First-principles data

Calculations on strontium incorporated on the hafnium sublattice adjacent to a hydrogen interstitial in monoclinic HfO2 (charge 0, spin 1/2, about C1 symmetry, nucleus: Hf with 7 O at 1.97 to 2.32 Å, 2.1 Å from the atom with the most spin) with PBEsol on HSE06 geometries (remark: this charge is never the stable one; the isotropic part lacks core polarization) yield an A_iso(¹⁷⁷Hf) of -15.5 MHz and a ¹⁷⁷Hf dipolar HFC A_dip (A∥ = A_iso + 2A_dip) of -1.02 MHz.